Calculated properties

compound  symmetry  case  method  work function Φ [eV]
LaPtPdIn  No. 187  (11-20) surface plane, 6.9 Å thick film  PBEsol  3.61
TiPdZn2  No. 216  (110) surface plane, 6.5 Å thick film  rMS-RPBEl  4.12
Mg3Hf3Zr  No. 176  (0001) surface plane, 12.3 Å thick film  PBEsol  4.09
IrCoCuAl  No. 216  (110) surface plane, 8.2 Å thick film  HSE06  4.67